DFT results

At the r2SCAN+rVV10 level, a vacuum-separated ZrO2 (111) slab containing 5 cation layers and constructed from the monoclinic structure (space group P21/c) (+1.5% in-plane biaxial strain, unpassivated) (remark: not checked against measurements) shows a cation layer 1 effective coordination number (layers numbered from the surface, mean of top and bottom) of 5.4, a cation layer 2 effective coordination number (layers numbered from the surface, mean of top and bottom) of 6.7 and a cation layer 3 effective coordination number (layers numbered from the surface, mean of top and bottom) of 6.7.
At the r2SCAN+rVV10 level, a free-standing (101) film of 5 cation layers cut from tetragonal (P42/nmc) HfO2 (indexed on a 3.6 × 3.6 × 5.2 Å cell, with 1 NH3 taken up on each face per 45 Å² cell) (remark: not checked against measurements; it may have no barrier to the lower form; only metastable) shows a cation layer 1 effective coordination number (layers numbered from the surface, mean of top and bottom) of 5.95, a cation layer 2 effective coordination number (layers numbered from the surface, mean of top and bottom) of 6.7 and a cation layer 3 effective coordination number (layers numbered from the surface, mean of top and bottom) of 6.8.
According to r2SCAN+rVV10, a freestanding (001)-oriented Hf0.5Zr0.5O2 thin film 8 cation layers thick, cut from the ferroelectric orthorhombic Pca2_1 phase (polar along c, Hf and Zr ordered in alternate layers, positive face with 2 adsorbed H2O minus 1 H⁺, negative face with 2 adsorbed H2O plus 1 H⁺, all per 26 Å²) (remark: not checked against measurements) has an effective coordination number CN_eff for cation plane 1, starting from the surface with positive polarization charge of 6.7, an effective coordination number CN_eff for cation plane 2, starting from the surface with positive polarization charge of 6.8, an effective coordination number CN_eff for cation plane 3, starting from the surface with positive polarization charge of 6.8, an effective coordination number CN_eff for cation plane 4, starting from the surface with positive polarization charge of 6.8, an effective coordination number CN_eff for cation plane 5, starting from the surface with positive polarization charge of 6.8 and an effective coordination number CN_eff for cation plane 6, starting from the surface with positive polarization charge of 6.8.
According to r2SCAN+rVV10, a suspended 8-cation-layer-thick TiO2 membrane cut parallel to the (100) plane of anatase (I41/amd) (bare slab, in-plane cell relaxed, areas from the unrelaxed cell) (remark: not checked against measurements) has a cation layer 1 effective coordination number (layers numbered from the surface, mean of top and bottom) of 4.5, a cation layer 2 effective coordination number (layers numbered from the surface, mean of top and bottom) of 5.7, a cation layer 3 effective coordination number (layers numbered from the surface, mean of top and bottom) of 5.9 and a cation layer 4 effective coordination number (layers numbered from the surface, mean of top and bottom) of 5.9.